Calculated properties

r2SCAN predicts that the (103) surface plane of orthorhombic Ba2SrO3 (space group Fddd) (Ba2SrO3-terminated, with Ba2SrO3 beneath) has a surface energy of 0.45 J/m².
r²SCAN with HSE06 band edges gives Cl on S's site in pyrite-type CdS2 (space group Pa-3) (remark: further charges may be stable) an emission width at 300 K (electron capture at charge 0) of 0.44 eV.
r2SCAN gives the (10-17) surface of layered LiRhO2 (space group R-3m) (ending in half a plane of Li over O, from the bulk band edges) an electron affinity of 2.34 eV.
r2SCAN predicts that the (20-1) surface plane of monoclinic Ba2SrIrO6 (space group C2/m) (terminated by half a layer of Sr, with BaO2 beneath) has an outer atoms move out from slab middle (Sr) of -0.09 Å.
r2SCAN gives C on O's site next to Si on Ga's site in β-Ga2O3 (space group C2/m) a lowest energy found relative to the nearest pair (charge -1, 3.4 Å apart) of 0.02 eV, a lowest energy found relative to the nearest pair (charge -1, 3.57 Å apart) of 0.16 eV, a lowest energy found relative to the nearest pair (charge -1, 4.23 Å apart) of 0.00 eV, a lowest energy found relative to the nearest pair (charge -1, 4.34 Å apart) of -0.04 eV and a lowest energy found relative to the nearest pair (charge -1, 4.41 Å apart) of 0.17 eV.
r²SCAN with HSE06 band edges gives a Sn_Bi center in monoclinic Sr2Bi2O5 (space group P2_1/m) (site 2e at 0.62 0.25 0.04) an emission width at 300 K (hole capture at charge -1) of 0.46 eV.
r²SCAN with HSE06 band edges predicts that a V_Si center in tetragonal MnAlSi (space group I4mm) (remark: further charges may be stable) has a transition level above valence band (-3/-4) of 1.29 eV and a transition level below conduction band (-3/-4) of 0.75 eV.
r2SCAN predicts that the (001) surface plane of tetragonal LaMnCoGe2 (space group I-4m2) (terminated by half a layer of La, with Ge beneath) has a surface energy of 1.32 J/m².
r²SCAN with HSE06 band edges gives an As_Se center in marcasite-type FeSe2 (space group Pnnm) (remark: further charges may be stable) a transition level above valence band (0/-1) of 0.64 eV and a transition level below conduction band (0/-1) of 0.95 eV.
r²SCAN with HSE06 band edges predicts that a vanadium substitutional on Zn in monoclinic Ag2ZnIn2S5 (space group Cm) (in the growth that favours it most) (remark: further charges may be stable) has a formation energy with Fermi level in mid gap of 0.71 eV.
r²SCAN with HSE06 band edges gives a Mg_Y center in rhombohedral Y2(CN2)3 (space group R-3c) (remark: further charges may be stable) a transition level above valence band (0/-1) of 1.26 eV and a transition level below conduction band (0/-1) of 3.96 eV.
r²SCAN+rVV10 predicts that BaPtCl5 (space group C2/c) has a volume of 24.6 Å³ per atom.